DFT results

We ran transition-state theory on HSE06-D3(BJ)//r2SCAN+rVV10 on the reaction O-H* + HfCl4 → O-HfCl3* + HCl at a full inhibitor layer of CF3C2H4SH (bound by CF3C2H4SH + OH* → C3H4SF3* + H2O; 3.3 per nm²) on amorphous HfO2 with 6.7 OH per nm² (1.19 nm² cell, gas at 10 Pa) (remark: not checked against measurements; one patch of a glass that a learned potential made; the separated products may be too high; with estimated vibrations) and found that its Arrhenius activation energy of desorption of the gaseous product (250 °C) is 0.30 eV and its log10 of the rate constant of desorption of the gaseous product in s⁻¹ (250 °C) is 11.4.